At the r2SCAN+U fit to orders, Monte Carlo level, Fe₃Li₄F₁₂ [P1] (transition: Curie) shows a Curie temperature T_C by total-energy mapping of 92 K.

According to r2SCAN+U fit to orders, Monte Carlo, PdCoK₂F₆ [P-1] (transition: Curie) has a Curie temperature T_C by total-energy mapping of 365 K.

At the r2SCAN fit to orders, Monte Carlo level, Cr₄FeAgS₈ [F-43m] (transition: Curie) shows a Curie temperature T_C by total-energy mapping of 363 K.

At the r2SCAN+U fit to orders, Monte Carlo level, MoCr₃O₈ [P2] (transition: Curie) shows a Curie temperature T_C by total-energy mapping of 245 K.

According to r2SCAN+U fit to orders, Monte Carlo, CrOCl [Pmmn] (transition: Curie) has a Curie temperature T_C by total-energy mapping of 61 K.

According to r2SCAN+U fit to orders, Monte Carlo, NiF3 [R-3] (transition: Curie) has a Curie temperature T_C by total-energy mapping of 83 K.

At the r2SCAN+U fit to orders, Monte Carlo level, La2NiCrO6 [P21/c] shows a Curie temperature T_C by total-energy mapping of 77 K.

At the r2SCAN+U fit to orders, Monte Carlo level, MnF₃ [P312] (transition: Curie) shows a Curie temperature T_C by total-energy mapping of 259 K.